DFT results

rhombohedral Pb2ZrSnO6 in R3 by PBEsol => static k value 73.8
WMoS3Se in P2/m by HSE06+D3 => calculated electronic band gap 1.45 eV
Hf2Sn in I4/mmm, (001) surface, 4.8 Å film by r2SCAN => D(E) averaged from about 0.2 eV below to about 0.2 eV above E_F 1.390 states/eV per atom
orthorhombic TaW3 in Immm by r²SCAN+rVV10+SOC => D(E) averaged from about 0.2 eV below to about 0.2 eV above E_F 0.331 states/eV per atom, mean magnitude of the group velocity on the Fermi surface 7.613 10⁵ m/s
trigonal MgCu8In3 in P3m1, Pb incorporated on the In sublattice (next to 12 Cu, 3 In and 1 Mg), 1/9 substitution by r2SCAN => substitution energy 0.78 eV
Rh4Co in R-3m, (10-11) surface, 6.9 Å film by BEEF-vdW => D(E) averaged from about 0.2 eV below to about 0.2 eV above E_F 1.632 states/eV per atom, spin polarization near the Fermi level -2.23 %, largest atomic spin magnetic moment 1.802 μB
tetragonal FePt6Pd in P4/mmm, neutral Pd-on-Fe antisite defect, 32-atom cell, chemical potentials of the pure elements by PBEsol => E_f 0.87 eV
tetragonal La2GaSb4 in P-4m2, neutral interstitial B, 28-atom cell, chemical potentials of the pure elements by HSE06 (remark: doubtful: it includes the strain energy of another functional's geometry) => E_f 2.94 eV
KNa4I5 in I4/mmm by PET-MAD-S 1.6+D3(BJ) (machine-learned potential) => B_0 18 GPa
hexagonal CaPd2Sn in P63/mmc by rev-vdW-DF2 => D(E) averaged from about 0.4 eV below to about 0.4 eV above E_F 0.508 states/eV per atom
rhombohedral La2PTe in R3m, neutral P vacancy defect, cell size N_atoms = 28 by PBEsol => D(E) averaged from about 0.4 eV below to about 0.4 eV above E_F 0.587 states/eV per atom
SnPtTa4S12 in P-1 by rev-vdW-DF2 => D(E) averaged from about 0.4 eV below to about 0.4 eV above E_F 0.219 states/eV per atom, mixing enthalpy with respect to C2/m PtTa2S6 and C2/m SnTa2S6 16.61 meV atom⁻¹
tetragonal AcOBr(100) in P4/nmm, 4.3 Å thick film by r2SCAN => surface energy 0.50 J m⁻²
MnIr5, (010) film, about 11 Å thick, with Co for the outermost Ir by vdW-DF-cx => calculated electronic band gap 0.00 eV
monoclinic TaRh2 in C2/m by vdW-DF2 => mean atomic volume 16.6 Å³/atom
braggite PdPt3S4, P incorporated on the S sublattice, 1/16 substitution by r²SCAN+rVV10 (remark: doubtful: the moment doesn't fit the electron count, so bands are partly filled on this k-mesh) => total magnetic moment per cell 0.542 μB, largest atomic spin magnetic moment 0.093 μB